Calculated properties

With optB88-vdW//rev-vdW-DF2, we obtain for CH3O coadsorbed with acac on Rh(111) (acac preadsorbed at 1.3 nm⁻²) (1.57 nm² cell, acac: acetylacetonate) (remark: the same calculation in rev-vdW-DF2 missed its lab check on clean surfaces) a formation energy (against CH4(g), H2O(g) and H2(g)) of 0.73 eV.